When Ca5PtAg2 in Pbam is calculated with DFT-r2SCAN, the calcium 3d density of states at the Fermi energy per eV per calcium atom is 0.42, the platinum 5d density of states at the Fermi energy per eV per platinum atom is 0.059 and the silver 4d density of states at the Fermi energy per eV per silver atom is 0.021.
We ran DFT-r2SCAN on Pt7Ge2B2 in Cmmm and found that its platinum 5d density of states at the Fermi energy per eV per platinum atom is 0.18, its germanium 4s density of states at the Fermi energy per eV per germanium atom is 0.043, its germanium 4p density of states at the Fermi energy per eV per germanium atom is 0.19 and its boron 2p density of states at the Fermi energy per eV per boron atom is 0.14.
We ran r2SCAN+rVV10 on La3Pd3Te4 in I-43d and found that its lanthanum 5d density of states at the Fermi energy per eV per lanthanum atom is 1.12, its lanthanum 4f density of states at the Fermi energy per eV per lanthanum atom is 0.35, its palladium 4d density of states at the Fermi energy per eV per palladium atom is 0.24, its tellurium 5s density of states at the Fermi energy per eV per tellurium atom is 0.052 and its tellurium 5p density of states at the Fermi energy per eV per tellurium atom is 0.25.
When LaRuAl4 in Pmma is calculated with DFT-r2SCAN, the lanthanum 5d density of states at the Fermi energy per eV per lanthanum atom is 0.44, the lanthanum 4f density of states at the Fermi energy per eV per lanthanum atom is 0.079, the ruthenium 4d density of states at the Fermi energy per eV per ruthenium atom is 0.55 and the aluminum 3p density of states at the Fermi energy per eV per aluminum atom is 0.27.
When Ba3CaIr2O9 in P-3m1 is calculated with DFT-r2SCAN, the barium 5d density of states at the Fermi energy per eV per barium atom is 0.025, the calcium 3d density of states at the Fermi energy per eV per calcium atom is 0.016, the iridium 5d density of states at the Fermi energy per eV per iridium atom is 0.61 and the oxygen 2p density of states at the Fermi energy per eV per oxygen atom is 0.12.
We ran DFT-r2SCAN on Am2Pd2Zn in Immm and found that its americium 6d density of states at the Fermi energy per eV per americium atom is 0.56, its americium 5f density of states at the Fermi energy per eV per americium atom is 0.51, its palladium 4d density of states at the Fermi energy per eV per palladium atom is 0.17 and its zinc 3d density of states at the Fermi energy per eV per zinc atom is 0.007.
We ran DFT-r2SCAN on NiSi3 in P21/m and found that its nickel 3d density of states at the Fermi energy per eV per nickel atom is 0.31 and its silicon 3p density of states at the Fermi energy per eV per silicon atom is 0.16.
When Pt9CuGa2 in P4/mmm is calculated with DFT-r2SCAN, the platinum 5d density of states at the Fermi energy per eV per platinum atom is 0.93, the copper 3d density of states at the Fermi energy per eV per copper atom is 0.54, the gallium 4s density of states at the Fermi energy per eV per gallium atom is 0.20 and the gallium 4p density of states at the Fermi energy per eV per gallium atom is 0.13.
We ran DFT-r2SCAN on Cu3Mn3Te8 in R-3m and found that its copper 3d density of states at the Fermi energy per eV per copper atom is 0.33, its manganese 3d density of states at the Fermi energy per eV per manganese atom is 0.33, its tellurium 5s density of states at the Fermi energy per eV per tellurium atom is 0.017 and its tellurium 5p density of states at the Fermi energy per eV per tellurium atom is 0.69.
When Yb4Rh7As6 in Im-3m is calculated with DFT-r2SCAN, the ytterbium 5d density of states at the Fermi energy per eV per ytterbium atom is 0.30, the ytterbium 4f density of states at the Fermi energy per eV per ytterbium atom is 4.15, the rhodium 4d density of states at the Fermi energy per eV per rhodium atom is 0.64, the arsenic 4s density of states at the Fermi energy per eV per arsenic atom is 0.053 and the arsenic 4p density of states at the Fermi energy per eV per arsenic atom is 0.27.
When YScRh2Ga4 in Amm2 is calculated with DFT-r2SCAN, the yttrium 4d density of states at the Fermi energy per eV per yttrium atom is 0.75, the scandium 3d density of states at the Fermi energy per eV per scandium atom is 0.90, the rhodium 4d density of states at the Fermi energy per eV per rhodium atom is 0.50, the gallium 4s density of states at the Fermi energy per eV per gallium atom is 0.043 and the gallium 4p density of states at the Fermi energy per eV per gallium atom is 0.42.
We ran DFT-r2SCAN on Y7Ru2Te2 in Imm2 and found that its yttrium 4d density of states at the Fermi energy per eV per yttrium atom is 0.56, its ruthenium 4d density of states at the Fermi energy per eV per ruthenium atom is 0.31, its tellurium 5s density of states at the Fermi energy per eV per tellurium atom is 0.007 and its tellurium 5p density of states at the Fermi energy per eV per tellurium atom is 0.075.
We ran DFT-r2SCAN on NiZnGa2 in Cmcm and found that its nickel 3d density of states at the Fermi energy per eV per nickel atom is 0.29, its zinc 3d density of states at the Fermi energy per eV per zinc atom is 0.009, its gallium 4s density of states at the Fermi energy per eV per gallium atom is 0.045 and its gallium 4p density of states at the Fermi energy per eV per gallium atom is 0.21.
We ran DFT-r2SCAN on ScZnGaGe in Pmmm and found that its scandium 3d density of states at the Fermi energy per eV per scandium atom is 0.62, its zinc 3d density of states at the Fermi energy per eV per zinc atom is 0.013, its gallium 4s density of states at the Fermi energy per eV per gallium atom is 0.074, its gallium 4p density of states at the Fermi energy per eV per gallium atom is 0.36, its germanium 4s density of states at the Fermi energy per eV per germanium atom is 0.079 and its germanium 4p density of states at the Fermi energy per eV per germanium atom is 0.25.
When ruthenium monosilicide in Pnma is calculated with DFT-r2SCAN, the ruthenium 4d density of states at the Fermi energy per eV per ruthenium atom is 1.02 and the silicon 3p density of states at the Fermi energy per eV per silicon atom is 0.19.
We ran r2SCAN+U on K3LiMn2Cl9 in P-3m1 and found that its manganese 3d density of states at the Fermi energy per eV per manganese atom is 0.34 and its chlorine 3p density of states at the Fermi energy per eV per chlorine atom is 0.14.